Simulation summary

formula & system & method & remark & ⟨ICOHP⟩ of intact Ir–Ir back bonds, before modification, surface Ir sites taking up 1 added O [eV] & mean ICOHP per intact Ir–Ir back bond in the modified surface, surface Ir carrying 1 added O [eV] \\
\hline
Ir(111) + 7.9 O/nm² (adsorbed on the bare surface) & 0.76 nm^2 surface supercell & r2SCAN+rVV10 & from a provisional projection & -1.53 & -1.36 \\